First-principles data

Within optB88-vdW, an ultrathin sheet of HfTaS2Se2 (Cm) (2 ML) is found to have a cleaving energy of 0.48 J/m². Within HSE06, a neutral vacancy on the S sublattice (5-fold site) in Sr4GeS5 (I4) (cell size N_atoms = 40) is found to have a greatest distance moved by any host atom of 0.150 Å. Within N12, an O atom occupying a N lattice site in hafnium zirconium nitride (Hf2ZrN) (Cmmm) (1-in-9 replacement) is found to have an electronic DOS in a window of about ±0.4 eV centered on the Fermi energy of 0.512 states/eV per atom. Within HSE12, Li5ZnCu (C2) is found to have a theoretical E_gap of 0.00 eV.